Calculated properties

Task: estimate the DFT-r2SCAN result for a Zn atom (bonded to 4 O; 2.88 Å from the defect) at interstitial H (charge +1; as a hydroxyl; nearest metals Ga at 2.4 Å, In at 2.7 Å, Ga at 2.8 Å, Zn at 2.9 Å and Ga at 2.9 Å) in amorphous InGaZnO4 of low density (5.53 g/cm³) (remark: such values missed their lab check; a learned potential made the glass).
Answer: C_Q(⁶⁷Zn) -11.6 MHz and EFG asymmetry parameter η 0.50

Task: estimate the scalar-relativistic PBE0 result for the isolated neutral Mg–Sn diatomic system (lowest electronic state found, relative to the separated-atom limit) (remark: not checked against measurements).
Answer: energy relative to the separated atoms at R = 1.1 Å 67.77 eV, energy relative to the separated atoms at R = 1.2 Å 45.23 eV, energy relative to the separated atoms at R = 1.3 Å 31.07 eV, energy relative to the separated atoms at R = 1.4 Å 21.72 eV, energy relative to the separated atoms at R = 1.5 Å 15.33 eV and energy relative to the separated atoms at R = 1.6 Å 10.80 eV

Q: What does transition-state theory on rev-vdW-DF2//r2SCAN+rVV10 (no better than guessing on published processes) give for the initial uptake of tetrakis(dimethylamido)hafnium after the inhibitor chlorotrimethylsilane (100 Pa; a layer with a one-molecule gap in each cell wherever it stays) on bare W(110) versus amorphous Si3N4 with 4.3 NH2 and 4.3 NH per nm² (precursor at 10 Pa) (remark: this method missed its lab check on sticking probabilities; first steps on ideal surfaces, not a film's selectivity; one patch of a glass that a learned potential made; the slab has a lower form; this approach missed its lab check on selectivity; uptake on W(110) may be too high)?
A: The log10 of the uptake rate ratio of W(110) to Si3N4 at 150 °C is 3.5, the log10 of the uptake rate ratio of W(110) to Si3N4 at 250 °C is 4.9 and the log10 of the uptake rate ratio of W(110) to Si3N4 at 350 °C is 5.8.

Task: estimate the RPBE result for Al self-diffusion along the Σ11 (113)[1-10] symmetric tilt grain boundary in fcc Al (remark: the same calculation in r2SCAN missed its lab check).
Answer: V_Al formation energy 0.59 eV and SIA formation energy of Al 1.60 eV

Task: estimate the ωB97M-V//ωB97X-D3(BJ) result for the gas-phase dissociation Ta(OEt)5⁺ → Ta(OEt)4⁺ + OEt (remark: not checked against measurements; a structure keeps a stray imaginary mode).
Answer: 0 K dissociation energy 0.70 eV

Task: estimate the transition-state theory on optB88-vdW//r2SCAN+rVV10 result for the reaction [C4H9S]* + TiCl4 → Cl* + [C4H9S]TiCl3 at a full inhibitor layer of butanethiol (bound by BuSH + OH* → C4H9S* + H2O; 2.7 per nm²) on amorphous TiO2 with 4.1 OH per nm² (1.46 nm² cell, gas at 10 Pa) (remark: not checked against measurements; in the adsorbed product the ligand only bridges to the surface; no saddle was found; one patch of a glass that a learned potential made; the products lie above the transition state; with estimated vibrations).
Answer: log10(r_net / s⁻¹) per site at 150 °C, competing reactions neglected -3.6, log10(r_net / s⁻¹) per site at 250 °C, competing reactions neglected 0.6 and log10(r_net / s⁻¹) per site at 350 °C, competing reactions neglected 2.8

Task: estimate the r2SCAN ΔSCF on r2SCAN+rVV10 geometries result for a surface Ti atom (bonded to 5 N, and to Cl of the adsorbate; 0.1 Å below the adsorbate-free surface's top heavy atom; one of 5 alike) beside intact adsorbed Si2Cl6 on TiN(100) (clean surface) (coverage 0.86 × 10¹⁴ cm⁻²) (remark: its lab check passed, but had no case like this; partly dissociated, with a bond stretched by over 18%; its calibration, in a metal, may not carry over).
Answer: Ti 2p3/2 XPS peak position on a Fermi-referenced binding-energy scale calibrated with one measured line 454.96 eV

Q: What does DFT-r2SCAN give for an O vacancy near the interface of amorphous HfO2 on amorphous SiO2 (1.2 Å into the amorphous HfO2 from interface 1, total charge +2, reaction: H in the O vacancy + H on a nearby anion → the vacancy + H2) (remark: one path at one site in one model; an end point may not be fully relaxed; may include a change elsewhere in the stack; the path dips below its start; the reactants have a lower arrangement; only H's modes are counted; not checked against measurements)?
A: The ZPE correction to E_a,fwd with ordinary hydrogen (protium) is -0.145 eV, the forward-barrier shift from zero-point motion with deuterium is -0.103 eV, the ZPE(transition state) − ZPE(final state) for hydrogen is -0.040 eV, the zero-point shift of the backward barrier, ²H is -0.028 eV, the ZPE(final state) − ZPE(initial state), H isotope is -0.105 eV and the ΔZPE of reaction for D is -0.074 eV.